- MnPd2Pb (Fm-3m), -1.2% biaxial strain in the (001) plane: LAK net magnetic moment 1.12 μB per atom
- Fr3Cs3H2F4 (C2/m): PET-MAD-S 1.6 (machine-learned potential) formation energy -1.92 eV per atom
- MgCdZnO3 (P-3m1), -1% uniaxial strain along [0001]: HSEsol calculated smallest direct gap 2.638 eV
- La2TaNbS8 (C2): HSE06 calculated band gap 1.29 eV
- SrMgZnSi2 (I-4m2): OFR2 calculated band gap 0.00 eV
- InAl3Bi4 (Cm), on the lattice of InAl3Sb4: r2SCAN calculated band gap 0.17 eV
- ScNbC2 (R-3m), on the lattice of TiNbC2: HSE06 calculated band gap 0.00 eV
- HfSn3Se8 (P-3m1): GW (G0W0 from HSE06) calculated band gap 0.99 eV